First-principles data

Compound & Space group & Method & Atomic volume [Å³/atom] \\
\hline
MoWO6 & #38 & vdW-DF-C09 & 12.1 \\